Computed values

Q: What does r²SCAN give for Fe2AgAl3 (P4/mmm)?
A: The net magnetic moment is 0.00 μB/atom.

Q: What does r²SCAN give for Co5MoTi4 (#123)?
A: The net magnetic moment is 0.62 μB/atom.

Q: What does r²SCAN give for CoMnSb2 (#51)?
A: The net magnetic moment is 0.00 μB/atom.

Task: estimate the r²SCAN result for RhAg2F8 (#12).
Answer: net magnetic moment 0.00 μB/atom

Task: estimate the r²SCAN result for EuNaB12 (#225).
Answer: net magnetic moment 0.00 μB/atom

Task: estimate the r²SCAN result for RhMn4S8 (#12).
Answer: net magnetic moment 0.00 μB/atom

Task: estimate the r²SCAN result for Al2Co3Hf (#164).
Answer: net magnetic moment 0.00 μB/atom

Q: What does r²SCAN give for RuPd2F8 (#12)?
A: The net magnetic moment is 0.00 μB/atom.

Task: estimate the r²SCAN+U result for Mn5Ti(PO4)6 (P1).
Answer: net magnetic moment 0.36 μB/atom

Task: estimate the r²SCAN+U result for PuCrCdO6 (#163).
Answer: net magnetic moment 0.44 μB/atom

Q: What does r²SCAN give for AgPtPd2 (#166)?
A: The net magnetic moment is 0.18 μB/atom.

Task: estimate the r²SCAN+rVV10 result for PuRbGeSe3 (#11).
Answer: net magnetic moment 0.83 μB/atom

Task: estimate the r²SCAN result for CaRuF5 (C2/c).
Answer: net magnetic moment 0.00 μB/atom

Q: What does r²SCAN+U+rVV10 give for TiK2CsBr6 (#1)?
A: The net magnetic moment is 0.10 μB/atom.

Task: estimate the r²SCAN result for Rh2Ni3Co2 (#12).
Answer: net magnetic moment 1.14 μB/atom

Q: What does r²SCAN give for IrBa3NaO6 (#167)?
A: The net magnetic moment is 0.00 μB/atom.